Calculated properties

tetragonal ordered Mg$_{0.25}$Zn$_{0.25}$Cd$_{0.5}$O (P-4m2), superlattice, 2/2 stacking
functional: SevenNet-0 (machine-learned potential)
E$_{f}$: -1.5 eV per atom

orthorhombic ZrSSe (I2$_{1}$2$_{1}$2$_{1}$)
functional: PBE
E$_{f}$: -1.2 eV per atom

orthorhombic ordered Ge$_{0.5}$Si$_{0.5}$O$_{2}$ (Pmn2$_{1}$)
functional: r2SCAN
remark: doubtful: it includes the strain energy of another functional's geometry
E$_{f}$: -2.4 eV per atom

monoclinic ordered Zr$_{0.5}$Ti$_{0.5}$Si$_{0.5}$Ge$_{0.5}$ (Pm)
functional: LDA
E$_{f}$: -0.9 eV per atom

tetragonal NaAgTe (P4/nmm)
functional: PBEsol
E$_{f}$: -0.5 eV per atom

orthorhombic Mg$_{3}$Zn$_{3}$S$_{2}$Se$_{4}$ (Pmn2$_{1}$), superlattice, 2/2 stacking
functional: r2SCAN
E$_{f}$: -1.2 eV per atom

ScIn2GaN4 (R-3m)
functional: SevenNet-l3i5 (machine-learned potential)
E$_{f}$: -0.3 eV per atom

orthorhombic Ir$_{4}$Pd$_{3}$Au$_{3}$ (Pmmm), superlattice, 1/1 stacking
functional: PBE
remark: doubtful: it includes the strain energy of another functional's geometry
E$_{f}$: 0.3 eV per atom